First-principles data

crystal  space group  case  theory  remark  result
MgCd₅Se₂Te₄  P3m1  neutral Cd vacancy (site 5 of 5), 36-atom host supercell  DSH  doubtful: the moment doesn't fit the electron count, so bands are partly filled on this k-mesh  calculated widest gap near the Fermi level 1.424 eV; calculated gap between filled and empty levels 0.000 eV; net spin moment of the cell 1 μB; largest spin moment on one atom 0.206 μB
NiAu₃  P4/mmm  (110) surface plane, film 8.2 angstroms in thickness  r2SCAN meta-GGA  doubtful  density of states within about 0.2 eV of the Fermi level 0.983 states/eV per atom
La2Ni4AlP3  P-4m2  Ga substituting for Al, 1 in 4  r2SCAN meta-GGA  -  lattice constant a 4.029 Å; lattice constant c 9.633 Å; mean distance from the doped site to its 4 nearest neighbours 2.367 Å; change in volume per atom 0.068 %
VZn₇  Fm3̄m  neutral Zn on the vanadium site, 32-atom host supercell  DFT (PBEsol)  -  density of states within about 0.4 eV of the Fermi level 0.437 states/eV per atom; spin polarisation near the Fermi level 3.04 %; largest spin moment on one atom 0.582 μB
Mg₃Lu₄Co₂  P2/m  -  optB88-vdW  doubtful: it includes the strain energy of another functional's geometry  energy of formation -0.19 eV per atom
Sr₆CSeCl₆  P4/mmm  neutral C on the Cl site (site 1 of 3), 28-atom supercell, elemental reference states  r2SCAN meta-GGA  -  defect formation energy 7.54 eV
Fe₄Co₅  I4/mmm  (100) surface plane, film 8.4 angstroms in thickness  r2SCAN meta-GGA  -  net moment 2.36 μB per atom
AlB2  -  (11-20) film, about 8 Å thick, with Cd for the outermost Al  DFT (PBEsol)  -  work function 4.41 eV
Au₃SnBi₃  R3̄  (0001) surface plane, film 11.3 angstroms in thickness  DFT (PBEsol)  -  surface energy 0.41 J/m²
ZrIrAs  P31m  neutral As vacancy (next to 3 Ir and 6 Zr), 27-atom cell, from the pure elements  PBEsol+SOC  -  defect formation energy 2.71 eV
In₂GaAl₃N₆  Pm  substitutional Si impurity at the N site (site 2 of 6), 16.7% Si doping  mBJ  doubtful  net spin moment of the cell 0.250 μB; largest spin moment on one atom 0.066 μB
MnAuZn6  P4/mmm  -  SevenNet-0 (machine-learned potential)  doubtful: it relaxed to a cell whose proportions differ from the given one's by over 8%  elastic constant C44 1.79 GPa; Poisson's ratio (Hill average) 0.471